K2Cu3Se3 (P6_3/mcm) | r2SCAN+rVV10 | optical transmission window width above the lowest-energy plasmon 1.73 eV | width of the spectral range with hyperbolic behavior 1.10 eV | C*ab 15 | color coordinate L* 32 | CIELAB a* -1 | CIELAB yellow-blue coordinate b* -15
CaHf3N4 (Pm-3m) | r2SCAN meta-GGA | optical transmission window width above the lowest-energy plasmon 0.37 eV | width of the spectral range with hyperbolic behavior 0.00 eV | C*ab 73 | color coordinate L* 79 | CIELAB a* 9 | CIELAB yellow-blue coordinate b* 73
Sr2LaO3 (C2/m) | r2SCAN+rVV10 | optical transmission window width above the lowest-energy plasmon 0.69 eV | width of the spectral range with hyperbolic behavior 0.00 eV | C*ab 62 | color coordinate L* 52 | CIELAB a* 40 | CIELAB yellow-blue coordinate b* 48
Ca2Nd2TeSe3 (I4/mmm) | r2SCAN meta-GGA | optical transmission window width above the lowest-energy plasmon 0.00 eV | width of the spectral range with hyperbolic behavior 0.00 eV | C*ab 22 | color coordinate L* 32 | CIELAB a* 16 | CIELAB yellow-blue coordinate b* -16